Simulation summary

Task: estimate the DFT (PBEsol) result for Ba3NiPd5 (P-3m1) (compare: mixture).
Answer: GGA-PBEsol atomic volume 19.99 Å³/atom and PBEsol formation enthalpy ΔH_f at 0 K -0.502 eV per atom